DFT results

## W$_2$IrRh [#65]
DFT-r2SCAN results
D(E) averaged from about 0.2 eV below to about 0.2 eV above E$_F$: 0.449 states/eV per atom
ħω_p (directional average): 7.117 eV
mean ρ$_0$ × λ over crystal directions: 8.289 10⁻¹⁶ Ω m²